Calculated properties

Ta substituting for Al at the Σ5 (310)[001] symmetric tilt grain boundary in θ-CuAl2, 1.1 solute atoms per nm² by PBEsol + Landauer transport (remark: the same calculation in r2SCAN missed its lab check on pure metals' clean boundaries; may include another fault beside the boundary; may not be converged) => specific resistance added to the clean boundary's 0.222 fΩ m², specific resistance 0.669 fΩ m², mean electron reflection probability 39.0 %, Landauer conductance per area 0.5834 ×10¹⁵ S/m²